[r2SCAN] GaCuRhTi (space group F-43m, #216), in the TiRhCuSn lattice: net moment = 0.00 μB per atom
[PBEsol] Ga2CuRh4Cr (space group P4/mmm, #123), P = 2.5 GPa: net moment = 0.00 μB per atom
[HSE06] Al2Cu2Ti (space group I4/mmm, #139): net moment = 0.19 μB per atom
[HSE06] FeNiS2 (space group P-4m2, #115): net moment = 0.25 μB per atom